{"formula": "Sc4PtAg3", "sg": "#123", "xc": "MS0", "formation energy per atom [eV atom⁻¹]": -0.65}
{"formula": "AuGeTe4", "sg": "#12", "xc": "MACE-MPA-0 (machine-learned potential)", "remark": "without LO-TO splitting", "maximum zone-center phonon frequency (no LO-TO splitting) [cm⁻¹]": 145}